{"compound": "LiSr₂CuBi₂", "space_group": "P6̄m2", "method": "DFT (r2SCAN)", "volumetric mass density [g/cm^3]": 6.460, "mean nearest-neighbour distance [Å]": 2.988, "length of lattice vector a [Å]": 4.732, "unit-cell edge length c [Å]": 8.796, "mean distance d_avg of the 3 nearest atoms from the Bi site [Å]": 2.732}
{"compound": "SrAuAs", "space_group": "P-6m2", "method": "DFT (r2SCAN)", "volumetric mass density [g/cm^3]": 7.960, "mean nearest-neighbour distance [Å]": 2.838, "length of lattice vector a [Å]": 4.452, "unit-cell edge length c [Å]": 4.369, "mean distance d_avg of the 3 nearest atoms from the As site [Å]": 2.570}
{"compound": "NaIrS2", "space_group": "R-3m", "method": "DFT (r2SCAN)", "volumetric mass density [g/cm^3]": 6.543, "mean nearest-neighbour distance [Å]": 2.516, "length of lattice vector a [Å]": 3.651, "unit-cell edge length c [Å]": 18.43, "mean distance d_avg of the 6 nearest atoms from the Na site [Å]": 2.844}
{"compound": "HgCd3Te4", "space_group": "Amm2", "method": "hybrid DFT (HSE06)", "volumetric mass density [g/cm^3]": 6.155, "mean nearest-neighbour distance [Å]": 2.841, "length of lattice vector a [Å]": 4.647, "b-axis length [Å]": 9.285, "unit-cell edge length c [Å]": 13.11, "mean distance d_avg of the 4 nearest atoms from the Cd site [Å]": 2.841}